Simulation summary

monoclinic Rb2Na4Ag2S3O in #6 | PBEsol (remark: doubtful: it relaxed to a cell whose proportions differ from the given one's by over 8%) | mean atomic volume 26.6 Å³/atom
orthorhombic TeSe3O8 in #40, -1% uniaxial strain along [010] | r2SCAN+D3(BJ) | E_strain 0.134 meV atom⁻¹ | axial stress under uniaxial loading (tensile positive) -0.284 GPa